Simulation summary

Calculations on SrGa3(BO3)4 in R32 with r²SCAN yield a root-mean-square displacement of strontium along the c axis at 298 K of 0.084 angstrom, an rms thermal displacement of Sr atoms normal to the c axis at 298 K of 0.084 angstrom, a root-mean-square displacement of gallium along the c axis at 298 K of 0.073 angstrom, an rms thermal displacement of Ga atoms normal to the c axis at 298 K of 0.067 angstrom, a root-mean-square displacement of boron along the c axis at 298 K of 0.078 angstrom and an rms thermal displacement of B atoms normal to the c axis at 298 K of 0.068 angstrom. With r²SCAN+rVV10, we obtain for monoclinic BaAg2SiSe2S2 in C2, No. 5 a √⟨u_a²⟩ of Ag at 298 K of 0.195 angstrom, an Ag rms displacement from equilibrium along b, ⟨u_b²⟩^(1/2), at 298 K of 0.162 angstrom, a root-mean-square displacement of silver along the c axis at 298 K of 0.134 angstrom, a √⟨u_a²⟩ of Ba at 298 K of 0.109 angstrom, a Ba rms displacement from equilibrium along b, ⟨u_b²⟩^(1/2), at 298 K of 0.113 angstrom and a root-mean-square displacement of barium along the c axis at 298 K of 0.124 angstrom. With r²SCAN, we obtain for monoclinic Cu2ZnSiTe3S in Cm, No. 8 a √⟨u_a²⟩ of Si at 298 K of 0.094 angstrom, a Si rms displacement from equilibrium along b, ⟨u_b²⟩^(1/2), at 298 K of 0.092 angstrom, a root-mean-square displacement of silicon along the c axis at 298 K of 0.091 angstrom, a √⟨u_a²⟩ of Te at 298 K of 0.098 angstrom, a Te rms displacement from equilibrium along b, ⟨u_b²⟩^(1/2), at 298 K of 0.095 angstrom and a root-mean-square displacement of tellurium along the c axis at 298 K of 0.097 angstrom. Calculations on MgCdTe2 in Amm2 with r²SCAN+rVV10 yield a √⟨u_a²⟩ of Te at 298 K of 0.139 angstrom, a Te rms displacement from equilibrium along b, ⟨u_b²⟩^(1/2), at 298 K of 0.149 angstrom and a root-mean-square displacement of tellurium along the c axis at 298 K of 0.153 angstrom. With r²SCAN+rVV10, we obtain for monoclinic Ga2TeSeS in Cc, No. 9 a √⟨u_a²⟩ of Se at 298 K of 0.140 angstrom, a Se rms displacement from equilibrium along b, ⟨u_b²⟩^(1/2), at 298 K of 0.129 angstrom, a root-mean-square displacement of selenium along the c axis at 298 K of 0.167 angstrom, a √⟨u_a²⟩ of S at 298 K of 0.102 angstrom, a S rms displacement from equilibrium along b, ⟨u_b²⟩^(1/2), at 298 K of 0.120 angstrom and a root-mean-square displacement of sulfur along the c axis at 298 K of 0.097 angstrom. With r²SCAN+U, we obtain for trigonal GaAlVF6 in P312, No. 149 a root-mean-square displacement of fluorine along the c axis at 298 K of 0.163 angstrom and an rms thermal displacement of F atoms normal to the c axis at 298 K of 0.133 angstrom. With r²SCAN, we obtain for triclinic Ag2CdZn3Ga2S8 in P1, No. 1 a √⟨u_a²⟩ of S at 298 K of 0.100 angstrom, a S rms displacement from equilibrium along b, ⟨u_b²⟩^(1/2), at 298 K of 0.104 angstrom and a root-mean-square displacement of sulfur along the c axis at 298 K of 0.101 angstrom. With r²SCAN+rVV10, we obtain for GeAsP in C2 a √⟨u_a²⟩ of P at 298 K of 0.118 angstrom, a P rms displacement from equilibrium along b, ⟨u_b²⟩^(1/2), at 298 K of 0.097 angstrom and a root-mean-square displacement of phosphorus along the c axis at 298 K of 0.097 angstrom.